Q: What does vdW-DF3-opt2 give for ordered CuGaSe0.5S0.5Te (C2, monoclinic)?
A: The energy of mixing from CuGaSTe and CuGaSeTe in the I212121 structure is -1.891 meV/atom.